| formula | symmetry | system | functional | ΔE for replacing h⁺ with H⁺ [eV] |
|---|---|---|---|---|
| BaNb2O6 | Pbam | H_i | derived from the study of a defect (r2SCAN, against HSE06's band edges), and from the study of self-trapping (r2SCAN, with the carrier's self-interaction removed) | -1.65 |